Simulation summary

formula, symmetry, case, method, remark, result, experimental value
PbSe2Te2Zn3, Amm2, -, DFT-LDA, doubtful: it includes the strain energy of another functional's geometry, formation energy per atom -0.37 eV atom⁻¹, -
As2CoRuSr, I-4m2, -, HSE, -, formation energy per atom -0.62 eV atom⁻¹, -
AuCsF6Rb, Cm, +3% biaxial strain in the (010) plane, r²SCAN+SOC, -, calculated band gap 0.00 eV, -
CsMg4Sb3, P4/mmm, at 2 GPa, GGA-PBEsol, -, average volume per atom 29.1 Å^3/atom, -
As2Ga3InP2, Amm2, -, HISS, -, calculated band gap 1.63 eV, -
Li2Na2S3SeZr, P1, -, r²SCAN, without LO-TO splitting, highest phonon wavenumber at q = 0 (without LO–TO splitting) 387 1/cm, -
B2PAs, I-42d, "-4.5% uniaxial strain along [110], other dimensions held", rev-vdW-DF2, -, calculated band gap 0.89 eV, -
CNbTa, P31m, -, HSE, -, formation energy per atom -0.69 eV atom⁻¹, -
Ir3NbW2, P4/mmm, -, GGA-PBEsol, -, C33 567.1 GPa; C44 205.8 GPa; direction-averaged Drude plasma frequency 7.170 eV; intraband plasma frequency ωp (E ∥ ab) 7.767 eV; direction-averaged ρλ 7.300 10⁻¹⁶ Ω m²; basal-plane ρλ 6.072 10⁻¹⁶ Ω m², -
SrO2 (strontium peroxide), C2/c, -, BEEF-vdW, -, calculated band gap 2.90 eV, -
La2FeAlO6, I4/m, +3% biaxial strain in the (001) plane, r²SCAN, not the ground state; without LO-TO splitting, highest phonon wavenumber at q = 0 (without LO–TO splitting) 726 1/cm, -
AlBCr2, P63/mmc, -, PBEsol+DMFT, -, maximum dynamically screened moment of a d shell in the paramagnetic state 0.333 μB; instantaneous d-shell moment (maximum over sites) 1.927 μB; m*/m_band 1.333, -
AlCuMgTe4Zn, I-4, -, EV93, -, mean clamped-ion dielectric constant 7.473; static refractive index n(0) averaged over directions 2.734, -
BeTe2Zn, P-4m2, -, HSE, doubtful: it includes the strain energy of another functional's geometry, "E_mix (ref. ZnTe and BeTe, both F-43m) 24.27 meV atom⁻¹", -
CrIr3, Pm-3m, +2% uniaxial strain along [111], r²SCAN, -, magnetic moment per atom 0.34 μ_B/atom, -
PtWZr6, I4/mmm, -1.6% uniaxial strain along [110], PET-MAD-S 1.6 (machine-learned potential), -, lowest ω_opt(Γ) (< 0 if imaginary) 90.89 1/cm, -
Pt2CdB, P-3m1, -, GGA-PBEsol, -, average volume per atom 14.3 Å^3/atom, -
Ag2CdSiTe4, I-42m, on the lattice of Ag2ZnSiTe4, HSE, -, calculated minimum vertical band gap 1.265 eV, -
FeOsRhGe, F-43m, -, SevenNet-0 (machine-learned potential), without LO-TO splitting, highest phonon wavenumber at q = 0 (without LO–TO splitting) 223 1/cm, -
V2AlC MAX phase, P63/mmc, +3% uniaxial strain along [1-100], r²SCAN, -, lattice constant a 2.948 angstrom; c 13.01 angstrom; crystal density 4.860 g cm⁻³; average nearest-neighbor distance 2.189 angstrom; minimum first-shell distance around C 2.009 angstrom; first-shell C bond distance (max.) 2.038 angstrom, "unstrained V2AlC (P63/mmc): a = 2.916, c = 13.13 Å, density 4.81 g/cm³ (polycrystal)"
Al2K2SSe3, P1, -, DFT-LDA, doubtful: it includes the strain energy of another functional's geometry, formation energy per atom -1.13 eV atom⁻¹, -
Cu3Hf3Mo2Ti3W, Imm2, -, PET-MAD-S 1.6 (machine-learned potential), -, B0 145 GPa, -
Ir5Mn, P2/m, -, MACE-MPA-0 (machine-learned potential), -, average volume per atom 14.2 Å^3/atom, -
ZnAlAsS, R3m, -, SCAN, doubtful: it includes the strain energy of another functional's geometry, formation energy per atom -0.79 eV atom⁻¹, -